Calculated properties

MgHg2ZnTe4 [R3m] (R3m order with 10% unlike pairs) was studied in PBEsol, where its calculated band-gap energy equals 0.00 eV. cubic NaCaPbNbO$_6$ [F$\bar{4}$3m, no. 216] was studied in rev-vdW-DF2, where its electron effective mass equals 0.31 mₑ.